Computed values

trigonal OsFeSrO6 in No. 149 / HSE06 (remark: doubtful: it includes the strain energy of another functional's geometry) / energy relative to the composition-weighted average of SrOs2O6 and SrFe2O6 in their P-31m forms -106.3 meV per atom